DFT results

Q: What does r²SCAN give for LiNbMoO6 (lithium niobium molybdenum oxide) in Pc?
A: The density ρ is 4.53 g cm⁻³, the E_compound − E_competing phases is 44 meV per atom and the cohesive energy is 5.86 eV/atom.

Q: What does r²SCAN give for ScFeGa4Si (scandium iron gallium silicide) in P4/mmm?
A: The density ρ is 6.10 g cm⁻³, the E_compound − E_competing phases is 118 meV per atom, the cohesive energy is 3.80 eV/atom and the N(E_F) is 0.33 per eV per atom.

Task: estimate the r²SCAN result for AcGaTeO6 in P312.
Answer: density ρ 6.86 g cm⁻³, E_compound − E_competing phases -54 meV per atom and cohesive energy 5.11 eV/atom

Task: estimate the vdW-DF3-opt2 result for Zr2Pd2InSb (zirconium palladium indium antimonide) in I-42d.
Answer: density ρ 8.20 g cm⁻³ and E_compound − E_competing phases -1 meV per atom

Task: estimate the DFT-LDA result for LaGeSi in P-6m2.
Answer: density ρ 6.14 g cm⁻³ and N(E_F) 0.80 per eV per atom

Task: estimate the r²SCAN result for NbP3O10 in P-1.
Answer: density ρ 2.84 g cm⁻³, E_compound − E_competing phases 30 meV per atom and cohesive energy 5.60 eV/atom

Q: What does r²SCAN give for Rh3InPbS2 (rhodium indium lead sulfide) in R-3m?
A: The density ρ is 8.97 g cm⁻³, the E_compound − E_competing phases is -9 meV per atom, the cohesive energy is 4.47 eV/atom and the N(E_F) is 0.23 per eV per atom.

Q: What does r²SCAN give for Li3B5O9 in P2_1?
A: The density ρ is 2.98 g cm⁻³, the E_compound − E_competing phases is 52 meV per atom and the cohesive energy is 6.13 eV/atom.

Q: What does r2SCAN+rVV10 give for Cs3Mn2GeCl9 in R3m?
A: The density ρ is 3.54 g cm⁻³, the E_compound − E_competing phases is 18 meV per atom and the cohesive energy is 3.54 eV/atom.

Q: What does r2SCAN+rVV10 give for TiO (titanium oxide) in Pm-3m?
A: The density ρ is 4.79 g cm⁻³, the E_compound − E_competing phases is 157 meV per atom, the cohesive energy is 6.60 eV/atom and the N(E_F) is 0.57 per eV per atom.
In experiments on TiO (NaCl type, Fm-3m), the density is 4.93 g/cm³ (vacancies on both sublattices). In experiments on TiO (phase not stated), the cohesive energy is 1238.8 kJ/mol (standard enthalpy of atomisation at 298 K).

Task: estimate the r2SCAN+rVV10 result for Sr6PbSn2Se9 in Cm.
Answer: density ρ 5.21 g cm⁻³, E_compound − E_competing phases 27 meV per atom and cohesive energy 4.30 eV/atom

Task: estimate the r²SCAN result for Y2Ru3Ge5 (yttrium ruthenium germanide) in Ibam.
Answer: density ρ 8.00 g cm⁻³, E_compound − E_competing phases -38 meV per atom, cohesive energy 5.33 eV/atom and N(E_F) 0.15 per eV per atom